DFT results

r²SCAN+rVV10 predicts that Sc(SO4)Br (C2/c) has a density of 3.24 g/cm³, an energy above competing phases of 24 meV/atom and a cohesive energy of 5.07 eV/atom.

r²SCAN+rVV10 predicts that TaO2I (Cmcm) has a density of 7.41 g/cm³ and a cohesive energy of 6.25 eV/atom.